Computed values

| crystal | symmetry | functional | formation energy from the elements [eV atom⁻¹] |
|---|---|---|---|
| KGa$_{3}$Al$_{2}$SnP$_{6}$ | P6$_{3}$mc | HSE06 | -0.54 |
| K-Cu-Zn compound KCuZn$_{12}$ | Fm$\bar{3}$c | r2SCAN | -0.11 |
| Gd$_{3}$W$_{2}$P$_{3}$N$_{12}$ | Ia$\bar{3}$d | r2SCAN | -1.04 |
| Cu$_{2}$SiO$_{4}$ | I4$_{1}$/amd | r2SCAN+U | -1.75 |